First-principles data

## GaF3(01-12) surface at its five-coordinated site, reaction Ga* + 3 F* + HCl(g) → Ga vacancy + GaF2Cl(g) + HF(g) at a top Ga atom (originally bonded to 5 F), 2.01 nm² surface cell
RPBE//r2SCAN+rVV10 results
remark: r2SCAN+rVV10 missed its lab check on which materials etch
overall reaction energy per atom removed: 1.89 eV

## hydroxylated m-HfO2(-111) with 2.3 terminal and 2.3 bridging OH groups per nm², band of the bend of OH bonded to Hf (one mode per cell) at the reacting site before the step OH* + aniline → NHPh* + H2O, cell area 1.3 nm²
r2SCAN+rVV10 results
remark: not checked against measurements
IR intensity per cell from the dynamic dipole normal to the surface: 26 km/mol

## vacant O site in amorphous In–Ga–Zn oxide (In:Ga:Zn = 1:4:1), averaged over 8 sites, each O site surrounded by 1 In + 2 Ga, Fermi level at the conduction band minimum, referenced to ½O2
DFT-HSE06 results
remark: a learned potential made the glass; not checked against measurements
formation energy of the defect in the +2 charge state: 4.10 eV

## second intermediate in the aqueous cleavage of the Si-N bond of SiF3-N(SiH3)2 (a cluster model of silicon nitride) by water (helped by F⁻), 3 further explicit waters, etchant at 1 mol/L, associative path; at this point: adduct
B3LYP-D4/C-PCM results
Si–N_LG distance (LG: leaving group): 1.802 Å
internuclear separation R(Si–O) of the new bond: 1.963 Å
angle between the newly bound group and the leaving group at the reaction center: 179 degrees

## gas-phase reaction HfCl4(PMe3) → HfCl4 + PMe3
a collision-limit estimate on CCSD(T)//PBE0-D3(BJ) results
remark: not checked against measurements
log10 of the upper limit to the high-pressure-limit rate constant (s⁻¹) at 200 °C: 7.5
log10 of the upper limit to the high-pressure-limit rate constant (s⁻¹) at 300 °C: 9.3
log10 of the upper limit to the high-pressure-limit rate constant (s⁻¹) at 400 °C: 10.7

## the gas-phase oxidative addition Rh(EtCp) + H2 → RhH2(EtCp)
collision theory for hard spheres 5 Å across results
remark: not checked against measurements; no saddle was found, and the real rate may be far lower; needs a change of spin, so may be far slower; may be far slower at low pressure
upper bound on log10(k_∞/cm³ molecule⁻¹ s⁻¹) on the singlet surface at 100 °C: -8.8
upper bound on log10(k_∞/cm³ molecule⁻¹ s⁻¹) on the singlet surface at 200 °C: -8.8
upper bound on log10(k_∞/cm³ molecule⁻¹ s⁻¹) on the singlet surface at 300 °C: -8.7
upper bound on log10(k_∞/cm³ molecule⁻¹ s⁻¹) on the singlet surface at 400 °C: -8.7

## NH2NH* → NH2* + NH* on Ir(211)
rev-vdW-DF2 results
remark: not checked against measurements
reaction energy with each species adsorbed separately: -1.78 eV

## hydroxylated m-ZrO2(-111) with 4.5 × 10¹⁴ bridging OH/cm², reaction O-H* + HfCl4 → O-HfCl3* + HCl, 1.33 nm² supercell
r2SCAN+rVV10 results
remark: this method missed its lab check on barriers; a higher saddle may lie on the way; an unconfirmed saddle; includes a rearrangement of the surface; the saddle covers only part of the step; the saddle may be that of another motion
reaction barrier from the adsorbed state: 1.10 eV

## amorphous InGaZnO4 with a low mass density of 5.24 g cm⁻³, H atom (of a hydroxyl; nearest O at 0.968 and 2.73 Å; its O has Zn at 1.97 Å (which has 4 O), In at 2.16 Å (3 O), In at 2.55 Å (6 O)) at interstitial H (charge -1; as a hydroxyl; nearest metals Zn at 2.4 Å, In at 2.6 Å, In at 3.0 Å, Ga at 3.2 Å and Ga at 3.2 Å)
LAK on r2SCAN geometries results
remark: such values missed their lab check, which had only other elements; a learned potential made the glass; metals trap two of the electrons, and in HSE06 such forms are almost never as stable as charge +1; includes a lasting rearrangement of the glass
electric quadrupole coupling constant C_Q of the ²H nucleus: 0.296 MHz
quadrupolar asymmetry parameter η_Q: 0.03

## Sc-doped rutile TiO2 with 2 Sc replacing Ti and 1 O vacancy per 8 formula units, (101) film commensurately strained to a SnO2 substrate, minimum-energy configuration among those examined, P1, ideal rutile crystal axes, single domain, 0 K, all strains held constant
DFT-PBEsol results
remark: the same calculation in r2SCAN+rVV10 missed its lab check; undoped rutile TiO2 comes out much too soft
minimum eigenvalue of the total (electronic + ionic) dielectric tensor: 18.1
second-largest principal static dielectric constant: 42.3
largest principal static dielectric constant: 135

## amorphous In-Ga oxide (In:Ga = 1:2), In atom (neighbours O at 2.08, 2.10, 2.11, 2.14 and 2.25 Å; nearest metal Ga at 2.98 Å; 4.78 Å from the defect) at an O vacancy holding two H (charge +1; as H2; the missing O was bonded to 4 Ga; nearest metals Ga at 1.9 Å, Ga at 2.2 Å, Ga at 2.3 Å, Ga at 2.3 Å and Ga at 3.3 Å)
LAK on r2SCAN geometries results
remark: a learned potential made the glass; this form is never the stable one in HSE06
s contribution to the local spin moment in the PAW sphere: 0.003 electrons
p-projected spin density integrated over the atomic PAW sphere: 0.002 electrons
local d spin magnetization in the PAW sphere: 0.001 electrons

## vacant O site in amorphous In–Ga–Zn oxide (In:Ga:Zn = 5:1:3), N = 168 atoms, sample 5
r2SCAN + transition-state theory results
remark: a learned potential made the glass; not checked against measurements
effective activation energy of defect diffusion, charge state +2, 100 to 400 °C: 1.39 eV
base-10 logarithm of the diffusivity prefactor D_0 in cm²/s in the +2 charge state, 100–400 °C: -1.4

## reaction Rh(cod)(Cp)* → Rh(cyclo[CH2CH2CHCHCH2CHCHCH])(Cp)* + H* on Rh(111) precovered with 5.7 NH per nm², 1.57 nm² cell, cod: 1,5-cyclooctadiene
rev-vdW-DF2 results
remark: this method missed its lab check on clean surfaces' barriers; it binds differently on the clean surface
TS energy shift, covered minus clean surface, gas-referenced: 1.02 eV

## gas-phase reaction SiI4 + NH3 → SiI3(NH2) + HI
ωB97M(2)//PBE0-D3(BJ) results
reaction enthalpy at 298 K: 11.2 kJ/mol

## amorphous SiO2 with a surface OH density of 4.1 nm⁻², etch step (*O)3Si(OH) + H2O(g) + H2O(g) → (*O)2Si(OH)2 + *OH + H2O(g) (H2O breaking the Si-O back bond, with a second H2O as the proton's relay), scission of the 1.64 Å bond at the Si with starting Si-O bonds of 1.60, 1.63, 1.64 and 1.64 Å, in-plane cell area 1.45 nm²
transition-state theory on RPBE//r2SCAN+rVV10 results
remark: r2SCAN+rVV10 missed its lab check on barriers; a higher saddle may lie on the way; one patch of a glass that a learned potential made; one site of one small amorphous model; the surface is metastable, as it has a lower form
log10 of the rate constant in s⁻¹ for passage from the adsorbed state through the TS at 25 °C: -15.0
log10 of the rate constant in s⁻¹ for passage from the adsorbed state through the TS at 250 °C: -3.8
log10 of the rate constant in s⁻¹ for passage from the adsorbed state through the TS at 600 °C: 2.1

## δ-Ni2Si(100) slab with one atom of its terminating Ni plane replaced by B, unit cell with b < a < c
rev-vdW-DF2 results
remark: this method missed its lab check on pure metals; the clean slab may be magnetic
substitution energy ΔE_sub (B source: BH3 gas minus 3/2 H2, Ni sink: bulk ferromagnetic Ni): -0.28 eV